Simulation summary

SCAN gives 4H-germanium carbide (-2% biaxial strain in the (0001) plane) a conduction-band effective mass of 0.34 m_0.
PBE gives Sn2Ge2Se3Te (space group Pmmm) a cell parameter a of 4.235 Å, a lattice parameter b of 5.951 Å, a cell length c of 8.468 Å, a density of 5.814 g/cc and an average nearest-neighbor distance of 2.955 Å.